First-principles data

Formula & Space group & Functional & Compression modulus [GPa] \\
\hline
cubic Fr2RbLuF6 & Fm-3m & PET-MAD-S 1.6 (machine-learned potential) & 35 \\